a (211)-oriented ZnHf2Zr3Ta2O16 surface (P1) was studied in DFT-r2SCAN, where its E_surf equals 1.26 J/m².
Within r²SCAN+rVV10, a (100)-oriented LiBiGeS4 surface (P4/nnc) is found to have an E_surf of 0.24 J/m².
Within r²SCAN+rVV10, the (11-23) surface of Cu2Be13Te14 (R3m) is found to have an E_surf of 0.59 J/m².
a (105)-oriented Cs2Au3 surface (Immm) was studied in r²SCAN+rVV10, where its E_surf equals 0.38 J/m².
a (10-17)-oriented Sc4TiTaMo4C10 surface (R-3m) was studied in DFT-r2SCAN, where its E_surf equals 2.36 J/m².
Within r²SCAN+rVV10, the (001) surface of CuIn5Te8 (I-4m2) is found to have an E_surf of 0.48 J/m².
a (11-21)-oriented Li3Hg5Bi surface (P-62m) was studied in DFT-PBEsol, where its E_surf equals 0.40 J/m².
The (0001) surface of CdTiSnS4Cl2 (P3m1) was studied in r²SCAN+rVV10, where its E_surf equals 0.12 J/m².